monoclinic Ca2Au2Sn3 [C2/m]
functional: r²SCAN
Au 5d orbital occupancy per atom: 9.7
occupied Au 5d band centre relative to EF: -4.97 eV
Sn 5s orbital occupancy per atom: 1.7
occupied Sn 5s band centre relative to EF: -7.14 eV
Sn 5p orbital occupancy per atom: 3.1
occupied Sn 5p band centre relative to EF: -2.92 eV

Ba4SrH10 [R-3m]
functional: r²SCAN
Ba 5p orbital occupancy per atom: 6.0
occupied Ba 5p band center relative to the valence band maximum: -12.34 eV
H 1s orbital occupancy per atom: 1.6
occupied H 1s band center relative to the valence band maximum: -1.65 eV

cubic Y12MgCu6 [Im-3]
functional: r²SCAN
Y 4d orbital occupancy per atom: 2.1
occupied Y 4d band centre relative to EF: -1.27 eV
Cu 3d orbital occupancy per atom: 9.7
occupied Cu 3d band centre relative to EF: -3.45 eV

tetragonal YPdPt4Al2 [I4/mmm]
functional: r²SCAN
Al 3p orbital occupancy per atom: 2.2
occupied Al 3p band centre relative to EF: -5.19 eV